{"formula": "tavorite V(PO4)F", "xc": "r2SCAN+rVV10", "remark": "the magnetic order is undecided", "magnetic moment per atom [μB per atom]": 0.14}
{"formula": "FeTi2O5", "sg": "Cmcm", "xc": "r2SCAN+U, with HSE06's ε∞", "static dielectric constant": 22.8}
{"formula": "Y3InTe2", "sg": "Immm", "xc": "r2SCAN+rVV10", "shear modulus G [GPa]": 34, "Young's modulus [GPa]": 86}
{"formula": "Y4MnGa12", "sg": "Im-3m", "xc": "DFT (r2SCAN)", "remark": "the magnetic order is undecided", "magnetic moment per atom [μB per atom]": 0.14}
{"formula": "Ti6AlGe", "sg": "P-6m2", "xc": "anisotropic Eliashberg theory in r2SCAN", "r2SCAN superconducting critical temperature from the anisotropic Eliashberg equations with any spin–orbit coupling (SOC) correction applied [K]": 1.4}
{"formula": "Ag2CuSbSe4", "sg": "I-42m", "xc": "hybrid DFT (HSE06)", "theoretical VBM–CBM gap [eV]": 0.00}
{"formula": "hexagonal GaS", "xc": "r2SCAN+rVV10", "κ_lat along the highest-conductivity axis (T = 300 K, r2SCAN+rVV10) [W/m-K]": 41.1}
{"formula": "CrSbO4", "sg": "Cmmm", "xc": "r2SCAN+U", "volume [Å3/atom]": 10.8}
{"formula": "Ba2AsCl", "sg": "I41/amd", "case": "(102) surface", "xc": "DFT (r2SCAN)", "surface formation energy [J m-2]": 0.45}
{"formula": "Gd4Te7", "sg": "P2", "xc": "hybrid DFT (HSE06)", "theoretical VBM–CBM gap [eV]": 0.42}
{"formula": "ordered Mg0.8Zn0.2Se", "sg": "R3m", "xc": "Meep, on r2SCAN with the gap of HSE06", "flat-lens zone efficiency η under 633 nm illumination [%]": 39.7}
{"formula": "PtGaGe", "sg": "F-43m", "xc": "the RPA on formation and cohesion (on r2SCAN's orbitals)", "ACFDT-RPA formation energy [eV atom⁻¹]": -0.44, "atomisation energy per atom within the random phase approximation (RPA) [eV atom⁻¹]": 4.50}